1. PbSiGe2 (P1), P1 order with 58% unlike pairs: GGA-PBEsol (remark: doubtful: it includes the strain energy of another functional's geometry) heat of formation 0.23 eV atom⁻¹
2. Co₄Ti₃Al (Im3̄m): DFT-LDA (remark: doubtful: it includes the strain energy of another functional's geometry) heat of formation -0.53 eV atom⁻¹
3. ZrTiSn₂S₈ (C2/m): MS2 (remark: doubtful: it includes the strain energy of another functional's geometry) heat of formation -0.99 eV atom⁻¹
4. BaSrZrSnO₆ (P4₂/mmc): GGA-PBEsol heat of formation -2.85 eV atom⁻¹
5. NaLiSi₂ (Imm2): MACE-MPA-0 (machine-learned potential) (remark: doubtful: it relaxed to a cell whose proportions differ from the given one's by over 8%) heat of formation 0.29 eV atom⁻¹
6. Cd₂SSe (Cm): vdW-DF-C09 heat of formation -0.62 eV atom⁻¹
7. VMo₃SeTe₇, atomically thin sheet: GGA-PBEsol (remark: doubtful: it includes the strain energy of another functional's geometry) heat of formation -0.27 eV atom⁻¹
8. SnGeSi₂O₈ (C2): r2SCAN+rVV10 heat of formation -2.34 eV atom⁻¹
9. Sn₃As₄ (P6₃/m): GGA-PBEsol heat of formation 0.18 eV atom⁻¹
10. Cs₄SnPbCl₁₂ (P4/mmm): PET-MAD-S 1.6 (machine-learned potential) heat of formation -1.72 eV atom⁻¹
11. AgCu₅Sn₂ (Amm2): LAK (remark: doubtful: it includes the strain energy of another functional's geometry) heat of formation 0.12 eV atom⁻¹
12. Mg₄STe₃ (P4̄m2): PBEsol+D3(BJ) (remark: doubtful: it includes the strain energy of another functional's geometry) heat of formation -0.90 eV atom⁻¹
13. Sr2ZrNbO6 (P4/mmm): SCAN (remark: doubtful: it includes the strain energy of another functional's geometry) heat of formation -3.38 eV atom⁻¹
14. HfWO₅ (Pmc2₁): GGA-PBEsol (remark: doubtful: it includes the strain energy of another functional's geometry) heat of formation -2.72 eV atom⁻¹
15. HgFI (P4̄m2): PBE+D3(BJ) heat of formation -0.96 eV atom⁻¹
16. CaCo₂TiO₆ (R32): GGA-PBEsol heat of formation -1.95 eV atom⁻¹